At the DD-PBE0 on HSE06 geometries level, a N(O)-Zn(Ga) pair in β-Ga₂O₃ (space group No. 12) (charge +2, spin 1, on the Ga site with 4 O at a mean 1.84 Å and the O site with 3 Ga at a mean 1.91 Å, about C1 symmetry, nucleus: Ga with 5 O at 1.89 to 2.05 Å, 3.05 Å from the atom with the most spin) (remark: the ground state is unsure; the isotropic part lacks core polarization) shows a ⁶⁹Ga isotropic hyperfine coupling of 7.37 MHz and a ⁶⁹Ga anisotropic hyperfine parameter b (A∥ = a + 2b) of 1.80 MHz. At the HSE06 on r2SCAN geometries level, an O atom (bonded to 2 Ga and 1 Zn; 3.57 Å from the defect) at interstitial H (charge +1; as a hydroxyl; nearest metals Zn at 2.4 Å, Zn at 2.5 Å, Ga at 2.6 Å, Zn at 2.7 Å and Ga at 3.4 Å) in amorphous Ga-Zn-O with Ga:Zn = 1:2 (remark: such values missed their lab check; a learned potential made the glass; includes a lasting rearrangement of the glass) shows a C_Q (e²qQ/h) of ¹⁷O of 5.11 MHz. At the PBE0-D3(BJ)//ωB97X-D3(BJ) level, the reactant complex of the gas-phase ligand exchange MoO2(acac)2 + SiH2I2 → MoO2(acac)I + SiH2IOC(CH3)(CHC(CH3)(O)) (singlet; acac: acetylacetonate) (remark: not checked against measurements) shows an enthalpy relative to the separated reactants at 298 K of -29.4 kJ mol⁻¹. At the r2SCAN level, the substitutional Zn-Cl pair (both on Cu sites) in Cu (space group No. 225) (108-site supercell, 5.13 Å apart, on lattice sites 5.05 Å apart, sharing 1 host neighbour) shows a nearest Cl–Cu separation of 2.57 Å and a Cl off-site displacement of 0.05 Å. At the r2SCAN with semicore states level, an O atom (bonded to 3 Ga at 1.84 to 1.91 Å) (the highest in coupling of 3 such) in amorphous In-Ga-Zn oxide (In:Ga:Zn = 1:4:1) (defect-free, quenched sample 4) (remark: such values missed their lab check; a learned potential made the glass) shows a C_Q (e²qQ/h) of ¹⁷O of 6.44 MHz. According to optB88-vdW//rev-vdW-DF2, the surface reaction NH_ad → H_ad + N_ad on Ru(101̄5) in the presence of 8.9 coadsorbed NH per nm² (1.35 nm² cell) (remark: not checked against measurements; the layer rearranges into a higher form than its reference, and a lower one may exist) has an energy of reaction with all species adsorbed separately of 0.04 eV. At the r2SCAN level, the recoil ejection of F from the surface of F-modified Al(110) (13.3 F nm⁻² added to the bare surface) (kick along the outward normal to the F atom, which has 1 F-Al bond to the surface and is outermost, 0.90 nm² cell at 0 K) (remark: this method missed its lab check on differences between elements' cohesive energies) shows a vertical dissociation energy for removing a neutral fluorine atom at fixed geometry of 7.03 eV. At the r2SCAN+rVV10 level, one H2O molecule in Hf₂Si₂O₅N₂ (amorphous) (at one cell's bottleneck, in a ring of 2 Hf, 4 Si, 1 N and 5 O atoms, centred 1.72 Å from the nearest atom of the undisturbed glass, closest contact H to O 1.38 Å, at the transition state) (remark: a learned potential made the glass; for the intact gas, which may also react with the glass) shows a highest harmonic vibrational wavenumber of the guest in the rigid glass of 3260 cm^-1, a 2nd highest harmonic frequency from the guest-only partial Hessian of 3250 cm^-1, a 3rd highest harmonic frequency of the guest (host atoms fixed) of 1520 cm^-1, a 4th highest harmonic vibrational wavenumber of the guest in the rigid glass of 1020 cm^-1, a 5th highest harmonic vibrational wavenumber of the guest in the rigid glass of 740 cm^-1 and a 6th highest harmonic vibrational wavenumber of the guest in the rigid glass of 600 cm^-1. At the r2SCAN+rVV10 level, the reaction HfCl4 → HfCl3* + Cl* (dissociative adsorption) on bare amorphous HfO2 (1.19 nm² cell) (remark: not checked against measurements; includes a rearrangement of the surface; one patch of a glass that a learned potential made) shows a ΔE_ads of the pre-reaction complex (negative when bound) of -3.46 eV. According to HSE06 on r2SCAN+rVV10 geometries, polar orthorhombic (Pca21) ZrO2 with Al on 12.5% of the cation sites and compensating vacancies on 3.12% of the O sites, with the dopants clustered on neighbouring sites (stress-free, Zr28Al4O62 cell, uniform polarization reversal with oxygen crossing the cation planes, through Pbcm) has a computed bandgap energy (at the transition state) of 5.03 eV. According to r2SCAN+rVV10, the reaction OH* + MeOH → OMe* + H2O (surface group's replacement) on hydroxylated ZnO (wurtzite) (0001), 5.6 bridging OH/nm^2 (1.08 nm² cell) (remark: not checked against measurements; the polar slab has an unscreened field) has an adsorption energy of the reactant before it reacts (negative values mean binding) of -1.03 eV and an E_rxn at the most stable site found (separated products vs. separated reactants) of -0.08 eV. According to binary-encounter-Bethe (BEB) theory on G0W0 levels//ωB97X-D3(BJ), gaseous [AlBr3]2 (name: aluminium tribromide dimer) (remark: not checked against measurements) has a Maxwellian EII rate coefficient at kT_e = 2 eV of 7.5e-16 m³/s, a Maxwellian EII rate coefficient at kT_e = 3 eV of 6.8e-15 m³/s, a Maxwellian EII rate coefficient at kT_e = 5 eV of 4.6e-14 m³/s and a Maxwellian EII rate coefficient at kT_e = 10 eV of 2.3e-13 m³/s. According to HSE06-D3(BJ)//r2SCAN+rVV10 with a ωB97M-V cluster correction, the etch step (*N)2(*NH)SnF + HF(g) + H2O(g) → (*N)2SnF2···*NH2 + H2O(g) (HF adding across the Sn-N back bond (to *NH), with H2O as the proton's relay; Sn in place of the reacting Si atom) on β-Si₃N₄(0001) with surface group densities of 6.0 nm⁻² for NH₂ and 6.0 nm⁻² for NH (1.50 nm² cell) (remark: r2SCAN+rVV10 missed its lab check on barriers; a lower path may exist) has an Ea (from the adsorbed state) of 1.31 eV. According to r2SCAN, Si on Ga's site at the As core of the Lomer edge dislocation in GaAs (space group F-43m) (Burgers vector 1/2⟨110⟩, line along ⟨110⟩, glide plane (001), core structure: 5/7 ring, one defect per 16.0 Å of line) (remark: this method missed its lab check in Si; the clean dislocation would itself be charged; includes the potential of a charged line, which depends on the cell; the crystal between the cell's cores is strongly sheared) has an Eb to the dislocation (q = +1, Eb > 0 attractive) of 0.23 eV. At the r2SCAN molecular dynamics level, one impact of a neutral 25 eV Ar atom on H/Si(111) at 1 ML on top Si sites with 7.8 H atoms per nm² swapped for F (incident along the normal, on a line that passes 1.72 Å from F 1.6 Å above the top and 1.72 Å from Si at the top, slab at 0 K, depths below the host's highest atom, negative above it) (remark: the slab is thin for this impact; one trajectory, not a mean) shows a depth of the incident particle at 39.3 fs of -0.63 Å, a depth of the incident particle at 45.3 fs of -0.45 Å, a depth of the incident particle at 109.6 fs of -1.46 Å, a depth of the incident particle at 157.6 fs of -2.55 Å, a depth of the incident particle at 205.6 fs of -3.67 Å and a depth of the incident particle at 253.6 fs of -4.83 Å. According to rev-vdW-DF2, O₂ adsorbed on CH₂CHCH₂-precovered Rh(211) with 2.8 CH₂CHCH₂ per nm² (1.07 nm² cell) (remark: this method missed its lab check on clean surfaces) has an adsorbate binding energy (negative = attractive) of -1.93 eV.